{"formula": "BaBi2F12", "sg": "P-1", "case": "sheet, 2 layers", "xc": "PBEsol+D3(BJ)", "conduction-band effective mass [m0]": 1.07}
{"formula": "CsY2TlSe4", "sg": "P-6m2", "xc": "DFT (PBEsol)", "conduction-band effective mass [m0]": 0.63}
{"formula": "CuCs4Br3", "sg": "Cmmm, no. 65", "xc": "hybrid DFT (HSE06)", "conduction-band effective mass [m0]": 0.60}
{"formula": "Ba3Ca3As4P2", "sg": "R32", "xc": "HSE12", "conduction-band effective mass [m0]": 0.24}
{"formula": "Ga2InS2Se", "sg": "Cm, no. 8", "xc": "r2SCAN-L", "conduction-band effective mass [m0]": 0.31}
{"formula": "PbGe2Br6", "sg": "C2/m, no. 12", "case": "2D slab, 3-layer slab", "xc": "hybrid DFT (HSE06)", "conduction-band effective mass [m0]": 0.30}
{"formula": "InZnMoF6", "sg": "P312, no. 149", "xc": "DFT-LDA", "conduction-band effective mass [m0]": 0.97}
{"formula": "HgMnCa4O6", "sg": "C2/m, no. 12", "xc": "DFT (r2SCAN)", "conduction-band effective mass [m0]": 0.56}
{"formula": "K2HSBr", "sg": "P2_1/m, no. 11", "xc": "mBEEF", "conduction-band effective mass [m0]": 0.45}
{"formula": "In3P2As", "sg": "C2, no. 5", "xc": "DFT (r2SCAN)", "conduction-band effective mass [m0]": 0.05}
{"formula": "Mo2SeTe3", "sg": "P2/m, no. 10", "case": "2D slab, 1-layer", "xc": "r2SCAN+rVV10", "conduction-band effective mass [m0]": 0.59}
{"formula": "zirconium(IV) selenide (ZrSe2)", "sg": "P6_3mc, no. 186", "case": "2D slab, 1-layer", "xc": "HSE12", "conduction-band effective mass [m0]": 0.39}
{"formula": "LiCdPSe4", "sg": "I-4", "xc": "DFT-LDA", "conduction-band effective mass [m0]": 0.31}
{"formula": "BaSrPd2Te2", "sg": "Pc", "xc": "optB88-vdW", "conduction-band effective mass [m0]": 0.24}
{"formula": "YAl2InN4", "sg": "P2/m", "xc": "DFT (PBEsol)", "conduction-band effective mass [m0]": 0.31}
{"formula": "In2Ag2SeTe3", "sg": "C2, no. 5", "xc": "MS0", "remark": "doubtful: the gap is so narrow that the bands may be inverted", "conduction-band effective mass [m0]": 0.03}